Calculated properties

Sc substituting for Al at the Σ5 (210)[001] symmetric tilt grain boundary in L12 Al3Sc, 0.89 solute atoms/nm² / DFT-PBEsol (remark: not checked against measurements) / segregation energy from the same sort of site in bulk Al3Sc (negative if bound) at the most stable site: -0.55 eV